DFT results

Crystal	Symmetry	Case	Method	Remark	Result
elementary step *RhCl(CO)2 + *SiI3 → *Rh(CO)2 + *SiClI3 on the Si-terminated RhSi(011) surface (MnP structure, b < a < c)	-	-	rev-vdW-DF2	a reactant or product has no intact minimum; further bonds break past the saddle	Rh–Cl distance in the transition state, breaking bond 2.83 Å; Cl–Si distance in the transition state, forming bond 2.58 Å; absolute value of the transition-state imaginary frequency, frozen slab 113 1/cm; q_ads(TS), net Bader charge -1.00 e
Ta5Ni4P4	I4/m	r²SCAN geometry	LAK + Boltzmann transport with a constant mean free path	the same calculation in r2SCAN missed its lab check	low-field ordinary Hall constant at 295 K for a field applied along the a direction (positive if hole-like) 2.86 ×10⁻¹⁰ m³/C; ordinary Hall coefficient R0 in the low-field limit (T = 295 K, H ∥ c, negative for electrons) 1.81 ×10⁻¹⁰ m³/C; ordinary Hall effect (OHE) coefficient averaged over orientations at 295 K (weak field, negative for electrons) 2.51 ×10⁻¹⁰ m³/C
ZrO2(-111) (monoclinic, fluorinated surface, 18.0 F/nm²)	-	reaction ZrBr3* + F* + SiBr4(g) → ZrBr4* + SiFBr3(g) at a top Zr atom (originally bonded to already come out onto the surface, 6.4 Å from its site, and has 6 F), rebuilt surface geometry, in-plane cell area 1.33 nm²	rev-vdW-DF2//r2SCAN+rVV10	not checked against measurements; a state may be metastable; includes a rearrangement of the surface; the surface has many rebuilt forms, and lower ones may exist; the surface is metastable, as it has a lower form	reaction energy of ligand uptake -0.07 eV
ZnO	P63mc	intrinsic I2 fault on the (0001) plane	HSE06 on r2SCAN geometries	the same calculation in r2SCAN missed its lab check	fault energy per unit area 81.9 mJ/m²
gaseous RhHCl	-	name: chlorohydridorhodium	ωB97M-V//ωB97X-D3(BJ)	-	ground state multiplicity M 2
the second transition state in the aqueous oxidation of the Si-Si bond of SiH2(OH)-SiH2F (a cluster model of silicon) by HO2⁻	-	3 further explicit waters, etchant at 1 mol/L, multistep oxidation; at this point: Si-O forms, Si-Si breaks, O-O breaks and 3 H transfers	B3LYP-D4/C-PCM	-	length of the Si–Si bond to the leaving group 2.439 Å; imaginary frequency magnitude 297 1/cm; r(Si–O, forming) 2.659 Å; entering group–reaction centre–leaving group angle 39 deg
perovskite superlattice with SrTiO3 and CaTiO3 layered parallel to the (001) plane	-	1 and 1 cation planes in turn, stress-free, space group Pmc21	r2SCAN+rVV10	not checked against measurements	effective coordination number of Ca 8.7; Δr_max(Ca) from the ideal site 0.23 Å; average bond length dav of Ti 1.948 Å; shortest Ti–ligand distance 1.886 Å; effective coordination number of Ti 5.9; Δr_max(Ti) from the ideal site 0.10 Å
InGaZnO4	P2/m	Hf_{In}–V_{Ga} center, Ga and Zn ordered in rows, charge -1, spin 1/2, on the In site with 6 O at a mean 2.19 Å, about C1 symmetry, nucleus: O with 2 Ga at 1.89 to 1.91 Å and 1 Zn at 2.00 Å, 2.59 Å from the atom with the most spin	HSE06	-	principal component of A(¹⁷O) with the smallest absolute value -0.18 MHz; oxygen-17 hyperfine interaction tensor eigenvalue with the middle absolute value -0.47 MHz; ¹⁷O principal hyperfine coupling constant (largest in magnitude) -21.1 MHz; core contribution to the ¹⁷O Fermi contact term 5.35 MHz